{"compound": "amorphous Ta2O5 film surface with an areal OH density of 4.7/nm²", "system": "reaction O-[C3H9Si]* + MoO2Cl2 → O-MoOCl2(O[C3H9Si])* at a full inhibitor layer of (dimethylamino)trimethylsilane (bound by SiMe3(NMe2) + H* → SiC3H9* + C2H7N; 3.9 per nm²), less one molecule per cell,, 1.27 nm² supercell", "method": "rev-vdW-DF2//r²SCAN+rVV10", "remark": "not checked against measurements; one patch of a glass that a learned potential made; the slab has a lower form", "E_TS relative to the separated reactants [eV]": 1.30, "barrier height measured from the adsorbed state [eV]": 1.90, "reaction energy to the adsorbed products, relative to the separated reactants [eV]": -0.25}
{"compound": "an isolated pair of neutral S and Tl atoms", "system": "lowest electronic state found", "method": "scalar-relativistic r²SCAN", "E(HOMO) at a distance of 2.2 Å [eV]": -6.03}
{"compound": "C2H5* dissociation to CH3* + CH2* on CoSi2(111)-Si", "method": "harmonic transition-state theory on r²SCAN+rVV10//rev-vdW-DF2", "remark": "the same calculation in rev-vdW-DF2 missed its lab check on barriers", "log10 of the forward rate constant in s⁻¹ at 200 °C": -5.2, "log10 of the forward rate constant in s⁻¹ at 300 °C": -2.1, "log10 of the forward rate constant in s⁻¹ at 400 °C": 0.1, "lg(k_rev/s⁻¹) at 300 °C, site-normalised, unit coverages": -2.2}
{"compound": "amorphous In-Ga-Zn oxide (In:Ga:Zn = 2:1:1)", "system": "O atom (bonded to 3 In; 3.63 Å from the defect) at interstitial H (charge +1; as a hydroxyl; nearest metals Zn at 2.3 Å, Zn at 2.3 Å, In at 2.6 Å, Ga at 2.8 Å and In at 3.0 Å)", "method": "r²SCAN", "remark": "such values missed their lab check; a learned potential made the glass", "¹⁷O quadrupole coupling C_Q (eQV_zz/h) [MHz]": 4.78, "η (EFG)": 0.14}
{"compound": "the aqueous reaction H2O2 + SiH(OH)(GeH3)2 → H2O + SiH(OH)(GeH3)(OGeH3)", "system": "undissociated molecules at 1 mol/L in pure water, no explicit solvent", "method": "PBE0-D3(BJ)/SMD//B3LYP-D4", "remark": "checked against only a few measurements", "Gibbs free energy of reaction at 25 °C [kJ/mol]": -433.3}
{"compound": "Σ51 (117)[1-10] symmetric tilt grain boundary in bcc Mo", "method": "r²SCAN + Landauer transport", "remark": "this method missed its lab check", "specific resistance [fΩ m²]": 0.690, "average electron reflection coefficient [%]": 46.0, "area-normalised Landauer conductance, G/A [×10¹⁵ S/m²]": 0.6675}
{"compound": "CH3CH adsorbate on the Si termination of HfSi(210) (axis convention b < c < a)", "method": "RPBE//rev-vdW-DF2", "remark": "the same calculation in rev-vdW-DF2 missed its lab check", "E_f (vs. CH4(g), H2(g)) [eV]": 1.86}
{"compound": "unsupported 6-cation-layer HfO2 (100) slab cleaved from the antipolar Pbca phase", "system": "indexed with a = 10.0 Å, b = 5.2 Å, c = 5.0 Å, slab cell relaxed in plane, per-area values normalized to the as-cut area, no adsorbates", "method": "HSE06 on r²SCAN+rVV10 geometries", "remark": "not checked against measurements", "surface energy γ (mean of both faces) [J m-2]": 1.9, "E − E(bulk monoclinic P21/c) [meV per cation]": 586.2, "ΔE_bulk of the parent phase relative to the m-phase (P21/c) [meV per cation]": 57.8, "magnitude of the vacuum-level offset between the two faces [eV]": 0.00}